Simulation summary

MnFeS2 (P-4m2) was studied in DFT-LDA, where its magnetization M equals 0.28 μB per atom. Within SCAN+rVV10, the (110) surface of Mn2IrAl (F-43m) (8.3 Å film) is found to have a magnetization M of 2.07 μB per atom. Within DFT (PBEsol), Ba2TbSbO6 (Fm-3m) is found to have a magnetization M of 0.60 μB per atom. Within r2SCAN+rVV10, Co8Ni2Pt (C2/m) is found to have a magnetization M of 1.52 μB per atom. Within DFT (PBEsol), a (110)-oriented film of K2CuO2 (about 11 Å thick (on the ordered crystal's own axes), with Co for the outermost Cu) is found to have a magnetization M of 0.40 μB per atom. A sheet of NpSeO5 (P21/m) (2 layers) was studied in TM, where its magnetization M equals 0.14 μB per atom. A (10-10) slab of Ti3Co2Cu (P-3m1) (3.6 Å film) was studied in DFT (r2SCAN) (remark: doubtful), where its magnetization M equals 0.20 μB per atom. Cu2Sb-type MnAlGe (P4/nmm) was studied in optPBE-vdW, where its magnetization M equals 0.57 μB per atom. In experiments on it, the saturation moment per atom is 0.567 μB (Cu2Sb type, spontaneous moment). Cr2As (P4/nmm) was studied in DFT-LDA (remark: doubtful), where its magnetization M equals 0.21 μB per atom. Within BEEF-vdW, Fe2CuGa3 (P4/mmm) is found to have a magnetization M of 0.13 μB per atom. Within DFT (r2SCAN), the (100) surface of Sr2MnO3Cl (P4/nmm) (3.9 Å film) is found to have a magnetization M of 0.57 μB per atom. NaMnSi2O6 (C2/c) was studied in hybrid DFT (HSE06), where its magnetization M equals 0.40 μB per atom. MnCoPd2Ni8 (P-1) was studied in BEEF-vdW, where its magnetization M equals 0.89 μB per atom. MnAu8Cu2 (C2/m) was studied in DFT (PBEsol), where its magnetization M equals 0.37 μB per atom. Within DFT (r2SCAN), the (010) surface of TiMn2Pt3 (Cmmm) (11.8 Å film) (remark: not the ground state; doubtful) is found to have a magnetization M of 1.32 μB per atom. Within DFT (PBEsol), Hf2NbMn3 (P4/mmm) is found to have a magnetization M of 0.05 μB per atom. Within hybrid DFT (HSE06), CrPS3Te (C2/m) is found to have a magnetization M of 0.50 μB per atom. Within MS-PBEl, Ruddlesden-Popper Sr3Fe2O6 (I4/mmm) (remark: not the ground state) is found to have a magnetization M of 0.84 μB per atom. Within BEEF-vdW, a (100) slab of LaCoNiP2 (I-4m2) (7.6 Å film) is found to have a magnetization M of 0.00 μB per atom. A (001) slab of CeScSi (I4/mmm) (7.8 Å film) was studied in PBEsol+SOC, where its magnetization M equals 0.50 μB per atom. Within WC, the (0001) surface of VPd3 (P63/mmc) (8.8 Å film) is found to have a magnetization M of 0.22 μB per atom. Ir4Pt2Al3Co3 (I4/mmm) was studied in rVV10, where its magnetization M equals 0.35 μB per atom. Within DFT (PBEsol), the (101) surface of MnNi2Ga3 (P4/mmm) (10.5 Å film) is found to have a magnetization M of 0.35 μB per atom. Within DFT (r2SCAN), Mn4AlGa3Ge4 (I4mm) is found to have a magnetization M of 0.82 μB per atom.